According to PBEsol, Ag2Ga2SeTe3 in Fmm2, #42 has a cell volume per atom of 24.0 Å³ per atom.